Computed values

* orthorhombic CaTiO3(001), 5.3 Å thick film: rigid-ion Morse (force field) (remark: doubtful) γ_surf 1.51 J m⁻²
* Sr2ScBiO6 in P21/c, (010) surface, 5.8 Å film: r2SCAN meta-GGA γ_surf 1.19 J m⁻²
* Br6 Ge1 Sc1 Tl1(11-20) in P312, 14.0 Å thick film: r2SCAN meta-GGA γ_surf 0.14 J m⁻²
* MgCd2O3 in Cc, (010) surface, 5.2 Å film: HSE06 hybrid DFT γ_surf 1.04 J m⁻²